{"formula": "Cl diffusion along the coherent interface of Ir(111) with Ru(0001)", "case": "1:1 lattice match, 0° rotation, strains of 0.5% and 0.5% in Ru", "xc": "DFT-PBEsol", "remark": "the same calculation in r2SCAN missed its lab check; an idealized interface; the defect probably lies lower away from the interface", "energy of the Cl interstitial/interstitialcy relative to the lowest-energy Cl configuration there [eV]": 3.28}